{"formula": "nickel tin arsenide (Ni4SnAs3)", "sg": "No. 44", "xc": "r2SCAN", "distance between the nearest nickel and arsenic atoms [Å]": 2.35, "distance between the nearest nickel and tin atoms [Å]": 2.57}
{"formula": "Cu2Nb2GeSi", "sg": "No. 99", "xc": "r2SCAN", "distance between the nearest copper and silicon atoms [Å]": 2.38, "distance between the nearest copper and germanium atoms [Å]": 2.45, "distance between the nearest niobium and silicon atoms [Å]": 2.61}
{"formula": "YNiCu11", "sg": "C2/m", "xc": "r2SCAN", "Cu–Cu nearest-neighbor distance [Å]": 2.39, "distance between the nearest nickel and copper atoms [Å]": 2.39, "distance between the nearest yttrium and copper atoms [Å]": 2.96}
{"formula": "GaRbGeSe3", "sg": "No. 63", "xc": "r²SCAN+rVV10", "distance between the nearest gallium and selenium atoms [Å]": 2.36, "distance between the nearest germanium and selenium atoms [Å]": 2.79, "distance between the nearest rubidium and selenium atoms [Å]": 3.46}
{"formula": "Ba2Al4Ge3Si", "sg": "P-4m2", "xc": "r2SCAN", "distance between the nearest aluminum and germanium atoms [Å]": 2.63, "distance between the nearest aluminum and silicon atoms [Å]": 2.63, "distance between the nearest barium and germanium atoms [Å]": 3.40}
{"formula": "strontium gold oxide (SrAuO2)", "sg": "No. 12", "xc": "r2SCAN", "distance between the nearest gold and oxygen atoms [Å]": 2.02, "distance between the nearest strontium and oxygen atoms [Å]": 2.57}
{"formula": "RuSi2", "sg": "Cmce", "xc": "r2SCAN", "distance between the nearest ruthenium and silicon atoms [Å]": 2.44}
{"formula": "KOH", "sg": "P21/c", "xc": "r2SCAN", "distance between the nearest oxygen and hydrogen atoms [Å]": 0.97, "distance between the nearest potassium and oxygen atoms [Å]": 2.67}
{"formula": "Sr-Al compound SrAl", "sg": "No. 59", "xc": "r2SCAN", "Al–Al nearest-neighbor distance [Å]": 2.73, "distance between the nearest strontium and aluminum atoms [Å]": 3.38}
{"formula": "strontium silver osmium oxide (Sr2AgOsO6)", "sg": "No. 2", "xc": "r2SCAN", "distance between the nearest osmium and oxygen atoms [Å]": 1.86, "distance between the nearest silver and oxygen atoms [Å]": 2.22, "distance between the nearest strontium and oxygen atoms [Å]": 2.49}
{"formula": "RuOI2", "sg": "Immm", "xc": "r²SCAN+rVV10", "distance between the nearest ruthenium and oxygen atoms [Å]": 1.87, "distance between the nearest ruthenium and iodine atoms [Å]": 2.72}
{"formula": "BaIr6Al12", "sg": "R-3m", "xc": "r2SCAN", "distance between the nearest iridium and aluminum atoms [Å]": 2.47, "distance between the nearest barium and aluminum atoms [Å]": 3.37}